Computed values

InRuO₄ in P2₁/c
functional: r2SCAN meta-GGA
volume: 11.7 Å^3/atom

Ca3Mg7Ag4 in C2/m
functional: r2SCAN meta-GGA
volume: 23.7 Å^3/atom